Computed values

Fr2TlScCl6 [Fm-3m]
functional: PBE0-1/3
calculated energy band gap: 6.23 eV

ScBi2InO6 [No. 146]
functional: r2SCAN
mean atomic volume: 14.1 A^3/atom

ordered ReSTe0.75Se0.25 [No. 160], -0.5% biaxial strain in the (0001) plane
functional: r2SCAN
remark: without LO-TO splitting
top zone-centre optical mode: 459 1/cm

ordered Bi2S0.5Se2.5 [No. 12]
functional: r2SCAN
calculated lowest direct band-gap energy E_dir: 0.540 eV

Zr6ScGa2N3 [No. 12]
functional: PBEsol
minimum optical phonon frequency ω_min at the Γ point (imaginary modes negative): 57.09 1/cm

ordered In0.5Ga0.5As [No. 8]
functional: r2SCAN
highest Γ-point phonon frequency of the simulation cell: 258.2 1/cm
enthalpy of mixing ΔH_mix from the P63mc end members InAs and GaAs: 10.02 meV per atom

ordered Hf0.25Zr0.75I2 [No. 160]
functional: r²SCAN+D3(BJ)
hole effective mass m_h* harmonically averaged over directions: 0.539 m0

Sc3MgO [No. 221]
functional: MS0
formation enthalpy: -1.28 eV/atom

AuInS2 [R-3m]
functional: PET-MAD-S 1.6+D3(BJ) (machine-learned potential)
formation enthalpy: -0.58 eV/atom

CdNbNi2 [No. 123]
functional: vdW-DF-C09
mean atomic volume: 14.3 A^3/atom

Zr2Sn2PtS10 [P-3m1], at 1.5 GPa
functional: PET-OMat-S+D3(BJ) (machine-learned potential)
remark: without LO-TO splitting
top zone-centre optical mode: 372 1/cm

ZrSnO4 [No. 65], at 2 GPa
functional: r2SCAN
remark: without LO-TO splitting
top zone-centre optical mode: 776 1/cm

Sc2O [P63mc]
functional: HSEsol
density of states within about 0.2 eV of the Fermi energy: 0.673 states/eV per atom

YScGa [No. 129]
functional: r2SCAN
formation enthalpy: -0.55 eV/atom

Ta5Rh [No. 12]
functional: PBEsol
minimum optical phonon frequency ω_min at the Γ point (imaginary modes negative): 113.8 1/cm

LiAlTe2O8 [No. 12]
functional: PBEsol
conduction-band effective mass: 0.42 m0